DFT results

crystal  space group  theory  ωp [eV]  √⟨v_F²⟩ [×10⁵ m/s]  figure of merit ρ0λ [×10⁻¹⁶ Ω m²]  smallest intraband plasma frequency [eV]  largest principal value of ωp [eV]  product of resistivity and electron mean free path along the most favourable axis [×10⁻¹⁶ Ω m²]
SrLa2InO  P4/mmm  r²SCAN+rVV10  2.93  4.49  26.6  2.42  3.15  23.7
Pd₃BiSb  C2/m  r2SCAN  4.50  6.08  16.0  4.05  5.16  13.2
LaPd2Si2  P4/nmm  r2SCAN  4.53  5.21  13.3  2.85  5.17  10.5
SrRh2Si2  Fddd  r2SCAN  2.56  3.87  32.6  1.45  3.51  18.2
VMoPd4  Pmmm  r2SCAN  3.57  3.34  14.1  2.56  4.33  10.1
Y₂PdZn  P4/mmm  r2SCAN  4.90  5.81  12.4  4.65  5.37  9.83
In₃SbSe₂  I4/mmm  r²SCAN+rVV10  5.51  9.67  16.8  4.50  5.95  14.0
ScAgBi2  P4/mmm  r2SCAN  6.36  8.37  11.3  5.05  6.93  9.91
Hf₄C₂BiSe  P6̄m2  r2SCAN  4.52  6.96  17.1  2.46  5.25  12.5
La6Ir2AsSe3  C2/m  r²SCAN+rVV10  1.87  3.07  45.2  1.28  2.26  33.0
Mg2Pd3Ag  P-3m1  r2SCAN  5.34  6.98  13.9  4.72  5.62  13.0
MgFeRh2  P4/mmm  r2SCAN  5.03  6.86  14.9  4.07  5.45  12.6